Calculated properties

We ran HSEsol on Ge$_{3}$SSe$_{5}$ (space group P31m, #157) (with the lattice vectors of Pt$_{3}$SSe$_{5}$) and found that its computed bandgap is 0.00 eV.
We ran DFT (PBEsol) on AuBaF$_{5}$ (space group P-1, #2) (remark: without LO-TO splitting) and found that its highest phonon wavenumber at q = 0 (without LO–TO splitting) is 582 cm-1.
When BiInPb (space group Cm, #8) is calculated with r2SCAN meta-GGA, the lowest Γ-point phonon frequency excluding acoustic modes (imaginary reported as negative) is 11.18 cm-1.
We ran MACE-MPA-0 (machine-learned potential) on Cr$_{8}$Hf$_{2}$TaTi (space group P-4m2, #115) and found that its ΔH$_{f}$ is -0.12 eV atom⁻¹.